Simulation summary

1. B20 RuGe [P213]: G0W0 for the filled bands (from r2SCAN, with r2SCAN's spin-orbit coupling) width of the top group of valence bands by G0W0 6.68 eV
2. Mg2GaSbO6 [R3]: DFT (r2SCAN) (remark: without LO-TO splitting) top optical phonon 718 cm⁻¹